Relaxed structures from a DFT study of interstitial Zn at the Ga core of the perfect 60° dislocation in GaAs (F-43m)

They can include metastable forms and reference structures, such as a clean host or a free molecule. Learned potentials proposed many of the starting structures, and made any amorphous part.

The defect in the perfect supercell (As288Ga288Zn, charge +2), relaxed in r2SCAN:
577
Lattice="20.8284 -19.6372 0 20.8284 19.6372 0 0 0 16.0337" pbc="T T T"
As 20.83 -17.181 0
Ga 23.146 -16.367 0
As 16.203 -13.904 0
As 23.14 -13.913 0
Ga 18.518 -13.088 0
Ga 25.453 -13.103 0
As 11.572 -10.637 0
As 18.515 -10.635 0
As 25.445 -10.647 0
Ga 27.76 -9.864 0
Ga 13.886 -9.818 0
Ga 20.828 -9.818 0
As 13.886 -7.365 0
As 20.825 -7.364 0
As 27.669 -7.4 -0.001
Ga 29.93 -6.602 0.003
Ga 9.259 -6.548 0
Ga 16.199 -6.546 0
Ga 23.134 -6.542 0
As 9.258 -4.094 0
As 16.199 -4.092 0
As 23.138 -4.089 0
As 30.08 -4.087 0.001
As 37.054 -4.08 0.001
Ga 4.634 -3.274 0
Ga 11.572 -3.277 0
Ga 18.511 -3.272 0
Ga 25.443 -3.263 0
Ga 32.403 -3.111 0.006
As 4.63 -0.82 0
As 11.571 -0.821 0
As 18.512 -0.818 0
As 25.45 -0.813 0
As 39.349 -0.811 0
As 32.4 -0.712 -0.002
Ga 0.011 0.005 0
Ga 6.945 -0.005 0
Ga 13.885 -0.005 0
Ga 20.823 0.002 0
Ga 27.757 0.01 0
Ga 34.754 0.026 0
As 6.942 2.451 0
As 13.885 2.452 0
As 20.826 2.456 0
As 27.769 2.458 0
As 34.72 2.47 0
Ga 9.255 3.261 0
Ga 16.198 3.266 0
Ga 23.139 3.275 0
Ga 30.08 3.28 0
Ga 37.038 3.283 0
As 9.252 5.72 0
As 16.202 5.724 0
As 23.142 5.728 0
As 30.085 5.73 0
Ga 11.57 6.508 0
Ga 18.517 6.541 0
Ga 25.456 6.546 0
Ga 32.401 6.548 0
As 11.57 8.973 0.001
As 18.518 8.998 0
As 25.458 9 0
Ga 13.874 9.78 0
Ga 20.835 9.817 0
Ga 27.773 9.818 0
As 20.834 12.272 0
As 27.772 12.272 0
Ga 16.234 13.116 0
Ga 23.151 13.092 0
As 23.146 15.546 0
Ga 18.55 16.378 0
Ga 19.676 -16.363 2.005
As 19.672 -13.909 2.005
As 26.613 -13.911 2.005
Ga 15.045 -13.088 2.005
Ga 21.986 -13.093 2.005
As 15.043 -10.636 2.004
As 21.983 -10.638 2.005
As 28.925 -10.64 2.01
Ga 10.415 -9.819 2.004
Ga 17.357 -9.818 2.004
Ga 24.295 -9.823 2.008
As 10.415 -7.366 2.004
As 17.356 -7.364 2.004
As 24.284 -7.366 2.008
As 31.236 -7.37 2.011
Ga 12.729 -6.547 2.004
Ga 19.668 -6.544 2.005
Ga 26.582 -6.534 2.037
As 5.787 -4.093 2.004
As 12.729 -4.093 2.004
As 19.669 -4.091 2.004
As 26.609 -4.086 2.002
As 33.562 -4.083 2.012
Ga 8.103 -3.276 2.004
Ga 15.042 -3.275 2.004
Ga 21.979 -3.269 2.005
Ga 28.914 -3.262 2.041
Ga 35.912 -3.26 1.998
As 1.161 -0.817 2.005
As 8.101 -0.821 2.004
As 15.042 -0.82 2.004
As 21.982 -0.816 2.004
As 28.922 -0.814 2.002
As 35.874 -0.813 2.01
Ga 3.478 -0.001 2.005
Ga 10.415 -0.006 2.004
Ga 17.354 -0.002 2.004
Ga 24.291 0.005 2.006
Ga 31.222 0.025 2.036
Ga 38.198 0.006 2.006
As 3.473 2.454 2.005
As 10.414 2.451 2.005
As 17.356 2.454 2.004
As 24.297 2.457 2.004
As 31.241 2.47 2.007
As 38.187 2.457 2.005
Ga 5.788 3.268 2.005
Ga 12.728 3.261 2.006
Ga 19.669 3.272 2.004
Ga 26.609 3.277 2.005
Ga 33.56 3.28 2.008
As 12.729 5.72 2.008
As 19.671 5.727 2.004
As 26.614 5.728 2.004
As 33.558 5.73 2.005
Ga 8.1 6.533 2.006
Ga 15.043 6.534 2.001
Ga 21.986 6.545 2.004
Ga 28.927 6.548 2.004
As 15.048 8.999 2.002
As 21.987 9 2.004
As 28.929 9 2.004
Ga 10.416 9.778 1.997
Ga 17.367 9.812 2.003
Ga 24.303 9.818 2.004
As 17.361 12.269 2.002
As 24.302 12.272 2.004
Ga 19.684 13.095 2.001
Ga 26.618 13.09 2.004
As 19.679 15.547 2.008
Ga 21.998 16.367 2.006
Ga 33.626 -6.594 2.129
As 20.831 -17.181 4.009
Ga 23.146 -16.365 4.009
As 16.201 -13.908 4.008
As 23.143 -13.91 4.009
Ga 18.516 -13.09 4.009
Ga 25.456 -13.097 4.009
As 11.573 -10.636 4.008
As 18.514 -10.637 4.008
As 25.454 -10.639 4.009
Ga 13.887 -9.818 4.009
Ga 20.826 -9.819 4.01
Ga 27.763 -9.827 4.016
As 13.886 -7.365 4.008
As 20.823 -7.364 4.01
As 27.768 -7.37 4.012
Ga 9.259 -6.548 4.008
Ga 16.199 -6.546 4.009
Ga 23.131 -6.543 4.014
Ga 30.064 -6.524 4.037
As 9.258 -4.094 4.009
As 16.199 -4.092 4.008
As 23.14 -4.09 4.008
As 30.073 -4.082 4.029
As 37.031 -4.084 4.014
Ga 4.634 -3.274 4.009
Ga 11.572 -3.276 4.008
Ga 18.511 -3.273 4.008
Ga 25.448 -3.265 4.013
Ga 32.373 -3.259 4.037
As 4.63 -0.82 4.009
As 11.571 -0.821 4.009
As 18.512 -0.818 4.008
As 25.451 -0.814 4.009
As 32.405 -0.813 4.011
As 39.347 -0.813 4.011
Ga 0.009 0.004 4.009
Ga 6.945 -0.005 4.008
Ga 13.885 -0.005 4.009
Ga 20.823 0.002 4.009
Ga 27.761 0.006 4.013
Ga 34.72 0.011 4.016
As 6.942 2.451 4.009
As 13.885 2.451 4.01
As 20.826 2.456 4.008
As 27.77 2.457 4.007
As 34.716 2.459 4.009
Ga 9.256 3.264 4.009
Ga 16.198 3.269 4.007
Ga 23.139 3.275 4.009
Ga 30.08 3.283 4.014
Ga 37.033 3.278 4.009
As 9.255 5.722 4.011
As 16.199 5.728 4.008
As 23.142 5.728 4.008
As 30.085 5.732 4.01
Ga 11.566 6.532 4.009
Ga 18.515 6.543 4.008
Ga 25.456 6.547 4.008
Ga 32.401 6.549 4.009
As 11.566 8.997 4.013
As 18.516 9 4.009
As 25.458 9 4.008
Ga 13.887 9.775 4.013
Ga 20.832 9.818 4.008
Ga 27.773 9.818 4.008
As 20.829 12.273 4.008
As 27.773 12.272 4.008
Ga 16.242 13.105 4.013
Ga 23.147 13.091 4.008
As 23.146 15.545 4.01
Ga 18.526 16.373 4.009
As 13.933 12.24 4.086
Ga 19.676 -16.361 6.013
As 19.672 -13.908 6.013
As 26.612 -13.913 6.013
Ga 15.045 -13.089 6.013
Ga 21.986 -13.092 6.013
As 15.044 -10.636 6.013
As 21.985 -10.637 6.013
As 28.924 -10.642 6.015
Ga 10.415 -9.819 6.013
Ga 17.357 -9.818 6.013
Ga 24.296 -9.82 6.014
As 10.415 -7.366 6.013
As 17.356 -7.364 6.013
As 24.297 -7.365 6.012
As 31.238 -7.37 6.016
Ga 12.729 -6.547 6.013
Ga 19.667 -6.544 6.015
Ga 26.605 -6.542 6.018
Ga 33.539 -6.532 6.041
As 5.787 -4.093 6.013
As 12.729 -4.093 6.013
As 19.669 -4.09 6.012
As 26.606 -4.09 6.015
As 33.561 -4.084 6.016
Ga 8.102 -3.276 6.013
Ga 15.042 -3.274 6.013
Ga 21.98 -3.269 6.012
Ga 28.907 -3.258 6.033
Ga 35.877 -3.259 6.019
As 1.16 -0.818 6.013
As 8.1 -0.821 6.013
As 15.042 -0.819 6.013
As 21.982 -0.816 6.013
As 28.925 -0.81 6.015
As 35.876 -0.811 6.015
Ga 3.476 -0.001 6.013
Ga 10.414 -0.005 6.013
Ga 17.354 -0.001 6.012
Ga 24.292 0.005 6.014
Ga 31.237 0.008 6.018
Ga 38.193 0.008 6.014
As 3.472 2.453 6.013
As 10.413 2.451 6.013
As 17.356 2.454 6.011
As 24.297 2.457 6.013
As 31.244 2.458 6.012
As 38.188 2.459 6.013
Ga 5.786 3.268 6.013
Ga 12.726 3.267 6.012
Ga 19.669 3.273 6.012
Ga 26.609 3.277 6.012
Ga 33.558 3.278 6.014
As 12.727 5.726 6.013
As 19.671 5.728 6.012
As 26.613 5.729 6.012
As 33.559 5.729 6.013
Ga 8.096 6.537 6.014
Ga 15.043 6.534 6.015
Ga 21.985 6.546 6.012
Ga 28.927 6.548 6.014
As 15.047 8.992 6.02
As 21.986 9 6.012
As 28.929 9.001 6.013
Ga 10.404 9.809 6.019
Ga 17.362 9.815 6.013
Ga 24.302 9.818 6.012
As 17.367 12.272 6.02
As 24.302 12.272 6.011
Ga 19.684 13.095 6.015
Ga 26.617 13.09 6.012
As 19.673 15.547 6.013
Ga 21.991 16.367 6.013
As 20.83 -17.181 8.017
Ga 23.145 -16.365 8.017
As 16.202 -13.907 8.017
As 23.142 -13.911 8.017
Ga 18.516 -13.089 8.017
Ga 25.455 -13.096 8.017
As 11.573 -10.637 8.017
As 18.515 -10.636 8.017
As 25.453 -10.64 8.017
Ga 13.887 -9.818 8.017
Ga 20.827 -9.818 8.017
Ga 27.763 -9.823 8.017
As 13.886 -7.365 8.017
As 20.828 -7.364 8.017
As 27.765 -7.367 8.017
Ga 9.258 -6.548 8.017
Ga 16.198 -6.546 8.017
Ga 23.139 -6.544 8.017
Ga 30.069 -6.542 8.018
As 9.258 -4.093 8.017
As 16.2 -4.092 8.017
As 23.136 -4.091 8.017
As 30.084 -4.09 8.017
As 37.032 -4.087 8.017
Ga 4.632 -3.274 8.017
Ga 11.572 -3.276 8.017
Ga 18.512 -3.271 8.017
Ga 25.443 -3.267 8.017
Ga 32.391 -3.258 8.018
As 4.63 -0.82 8.017
As 11.571 -0.821 8.017
As 18.512 -0.817 8.017
As 25.453 -0.815 8.017
As 32.402 -0.811 8.017
As 39.346 -0.815 8.017
Ga 0.007 0.003 8.017
Ga 6.945 -0.004 8.017
Ga 13.884 -0.003 8.017
Ga 20.823 0.002 8.017
Ga 27.761 0.012 8.017
Ga 34.716 0.01 8.017
As 6.942 2.452 8.017
As 13.884 2.454 8.017
As 20.826 2.456 8.017
As 27.769 2.461 8.017
As 34.717 2.46 8.017
Ga 9.256 3.266 8.017
Ga 16.199 3.265 8.017
Ga 23.139 3.275 8.017
Ga 30.084 3.276 8.017
Ga 37.032 3.278 8.017
As 9.255 5.723 8.017
As 16.202 5.721 8.016
As 23.141 5.729 8.017
As 30.087 5.728 8.017
Ga 11.567 6.537 8.017
Ga 18.515 6.543 8.017
Ga 25.456 6.546 8.017
Ga 32.401 6.548 8.017
As 11.569 8.996 8.017
As 18.516 8.999 8.016
As 25.457 9 8.017
Ga 13.881 9.811 8.016
Ga 20.833 9.818 8.017
Ga 27.772 9.819 8.017
As 13.892 12.269 8.015
As 20.836 12.273 8.016
As 27.771 12.272 8.017
Ga 16.206 13.099 8.016
Ga 23.151 13.092 8.017
As 23.144 15.546 8.017
Ga 18.522 16.371 8.017
Ga 19.676 -16.361 10.021
As 19.673 -13.908 10.021
As 26.612 -13.913 10.021
Ga 15.045 -13.089 10.021
Ga 21.987 -13.092 10.021
As 15.044 -10.637 10.021
As 21.985 -10.637 10.021
As 28.924 -10.642 10.019
Ga 10.415 -9.819 10.021
Ga 17.357 -9.818 10.021
Ga 24.296 -9.82 10.02
As 10.415 -7.366 10.021
As 17.356 -7.364 10.021
As 24.297 -7.365 10.022
As 31.238 -7.37 10.019
Ga 12.729 -6.547 10.021
Ga 19.667 -6.544 10.019
Ga 26.605 -6.542 10.016
Ga 33.539 -6.532 9.989
As 5.787 -4.093 10.02
As 12.729 -4.093 10.021
As 19.669 -4.09 10.021
As 26.605 -4.09 10.019
As 33.561 -4.084 10.02
Ga 8.102 -3.276 10.021
Ga 15.042 -3.274 10.021
Ga 21.98 -3.269 10.021
Ga 28.906 -3.257 10.001
Ga 35.877 -3.26 10.016
As 1.16 -0.818 10.021
As 8.1 -0.821 10.021
As 15.042 -0.819 10.021
As 21.982 -0.816 10.021
As 28.924 -0.81 10.019
As 35.876 -0.812 10.019
Ga 3.476 -0.001 10.021
Ga 10.414 -0.005 10.021
Ga 17.354 -0.001 10.021
Ga 24.292 0.005 10.019
Ga 31.237 0.008 10.015
Ga 38.193 0.008 10.019
As 3.472 2.453 10.021
As 10.413 2.451 10.021
As 17.356 2.455 10.022
As 24.297 2.457 10.021
As 31.244 2.458 10.022
As 38.188 2.458 10.021
Ga 5.786 3.268 10.021
Ga 12.726 3.267 10.021
Ga 19.669 3.273 10.021
Ga 26.609 3.277 10.021
Ga 33.558 3.278 10.02
As 12.727 5.726 10.021
As 19.67 5.728 10.021
As 26.613 5.729 10.021
As 33.558 5.729 10.021
Ga 8.096 6.537 10.02
Ga 15.043 6.532 10.018
Ga 21.985 6.546 10.021
Ga 28.927 6.549 10.019
As 15.048 8.99 10.012
As 21.986 9 10.021
As 28.929 9.001 10.02
Ga 10.404 9.809 10.016
Ga 17.362 9.815 10.02
Ga 24.302 9.818 10.021
As 17.369 12.272 10.012
As 24.302 12.272 10.022
Ga 19.685 13.095 10.018
Ga 26.617 13.09 10.022
As 19.673 15.547 10.021
Ga 21.991 16.367 10.021
As 13.938 12.236 11.939
As 20.831 -17.181 12.025
Ga 23.146 -16.365 12.025
As 16.201 -13.908 12.025
As 23.143 -13.91 12.025
Ga 18.516 -13.09 12.025
Ga 25.456 -13.096 12.024
As 11.573 -10.636 12.025
As 18.514 -10.637 12.025
As 25.454 -10.639 12.024
Ga 13.887 -9.818 12.025
Ga 20.826 -9.819 12.024
Ga 27.764 -9.827 12.018
As 13.886 -7.365 12.025
As 20.823 -7.364 12.024
As 27.768 -7.369 12.022
Ga 9.259 -6.548 12.025
Ga 16.199 -6.546 12.025
Ga 23.131 -6.543 12.019
Ga 30.064 -6.522 11.998
As 9.258 -4.094 12.025
As 16.199 -4.092 12.025
As 23.14 -4.09 12.026
As 30.073 -4.081 12.007
As 37.03 -4.084 12.021
Ga 4.634 -3.274 12.025
Ga 11.572 -3.276 12.025
Ga 18.511 -3.272 12.025
Ga 25.448 -3.264 12.021
Ga 32.372 -3.259 11.999
As 4.63 -0.82 12.025
As 11.571 -0.821 12.025
As 18.512 -0.818 12.025
As 25.451 -0.814 12.025
As 32.405 -0.813 12.022
As 39.347 -0.814 12.023
Ga 0.009 0.004 12.025
Ga 6.945 -0.004 12.025
Ga 13.885 -0.005 12.025
Ga 20.823 0.002 12.025
Ga 27.76 0.006 12.02
Ga 34.72 0.011 12.018
As 6.943 2.451 12.025
As 13.885 2.452 12.024
As 20.826 2.456 12.025
As 27.77 2.457 12.026
As 34.716 2.459 12.024
Ga 9.257 3.264 12.025
Ga 16.198 3.269 12.026
Ga 23.139 3.275 12.025
Ga 30.08 3.283 12.019
Ga 37.033 3.278 12.024
As 9.255 5.722 12.023
As 16.199 5.727 12.026
As 23.142 5.728 12.025
As 30.085 5.733 12.024
Ga 11.566 6.532 12.025
Ga 18.515 6.543 12.025
Ga 25.456 6.547 12.025
Ga 32.401 6.549 12.024
As 11.566 8.997 12.021
As 18.516 9 12.024
As 25.458 9 12.025
Ga 13.888 9.772 12.018
Ga 20.832 9.818 12.026
Ga 27.773 9.818 12.025
As 20.829 12.273 12.026
As 27.773 12.272 12.025
Ga 16.245 13.105 12.019
Ga 23.147 13.091 12.026
As 23.146 15.545 12.024
Ga 18.526 16.373 12.025
Ga 33.635 -6.598 13.895
Ga 19.676 -16.363 14.029
As 19.672 -13.909 14.029
As 26.613 -13.911 14.029
Ga 15.045 -13.088 14.029
Ga 21.986 -13.093 14.029
As 15.044 -10.636 14.029
As 21.983 -10.638 14.029
As 28.925 -10.64 14.024
Ga 10.415 -9.819 14.029
Ga 17.357 -9.818 14.029
Ga 24.295 -9.823 14.026
As 10.415 -7.366 14.03
As 17.356 -7.364 14.03
As 24.284 -7.366 14.026
As 31.24 -7.368 14.024
Ga 12.729 -6.547 14.029
Ga 19.668 -6.544 14.029
Ga 26.582 -6.534 13.997
As 5.787 -4.093 14.029
As 12.729 -4.093 14.029
As 19.669 -4.091 14.03
As 26.608 -4.086 14.032
As 33.561 -4.085 14.024
Ga 8.102 -3.276 14.029
Ga 15.042 -3.275 14.029
Ga 21.979 -3.269 14.029
Ga 28.912 -3.261 13.994
Ga 35.912 -3.26 14.039
As 1.161 -0.817 14.029
As 8.101 -0.821 14.029
As 15.042 -0.82 14.029
As 21.982 -0.816 14.03
As 28.921 -0.814 14.032
As 35.874 -0.813 14.024
Ga 3.478 -0.001 14.029
Ga 10.415 -0.006 14.029
Ga 17.354 -0.002 14.029
Ga 24.291 0.005 14.028
Ga 31.221 0.026 13.997
Ga 38.198 0.006 14.027
As 3.473 2.454 14.029
As 10.414 2.451 14.029
As 17.356 2.454 14.029
As 24.297 2.457 14.03
As 31.241 2.47 14.026
As 38.187 2.457 14.029
Ga 5.788 3.268 14.029
Ga 12.728 3.262 14.028
Ga 19.669 3.272 14.029
Ga 26.609 3.277 14.029
Ga 33.56 3.28 14.026
As 12.729 5.721 14.026
As 19.671 5.727 14.029
As 26.614 5.728 14.03
As 33.558 5.73 14.029
Ga 8.1 6.533 14.027
Ga 15.043 6.534 14.032
Ga 21.986 6.545 14.029
Ga 28.927 6.548 14.029
As 15.048 8.998 14.031
As 21.987 9 14.029
As 28.929 9 14.03
Ga 10.417 9.778 14.038
Ga 17.367 9.812 14.03
Ga 24.303 9.818 14.029
As 17.361 12.269 14.031
As 24.302 12.272 14.029
Ga 19.683 13.094 14.032
Ga 26.618 13.09 14.029
As 19.679 15.547 14.026
Ga 21.998 16.367 14.028
Zn 32.395 -5.727 16.02
As 13.89 12.271 16.031
